First-principles data

formula; symmetry; functional; σ_abs/V for a small spherical nanoparticle in water at λ = 400–700 nm [μm²/μm³]; σ_abs/V for a small spherical nanoparticle in water at λ = 700–1350 nm [μm²/μm³]
LaRuGe3; I4mm; r2SCAN meta-GGA; 14; 4.4